First-principles data

When TiO2 (P42/mnm) (rutile-type structure, in shear on (001) along [010], other stresses relaxed) is calculated with r2SCAN, the Ti-O bond length (most elongated bond of this type) under a shear strain of 0% is 1.981 angstrom and the Ti-O bond length (most elongated bond of this type) under a shear strain of 1.4% is 1.981 angstrom.